## GeSiO4 in C2221, neutral oxygen vacancy (site 1 of 2), 24-atom cell, chemical potentials of the pure elements
DFT (PBE) results
E_f: 3.6 eV

## K2PtH6 in Fm-3m, neutral K vacancy, 36-atom cell, from the pure elements
DFT-LDA results
remark: doubtful: it includes the strain energy of another functional's geometry
E_f: 4.8 eV

## TiPtSi in I-4m2, neutral platinum vacancy, biaxial ε∥ = -0.8%, (001) plane in the ordered lattice's basis, cell size 24 atoms, μi at pure-element values
DFT-LDA results
remark: doubtful: it includes the strain energy of another functional's geometry
E_f: 4.1 eV

## BaSr3 in Fm-3m, neutral barium on the strontium site (next to 4 Ba and 4 Sr), 32-atom supercell, Ba-rich conditions
DFT (PBEsol) results
E_f: 0.0 eV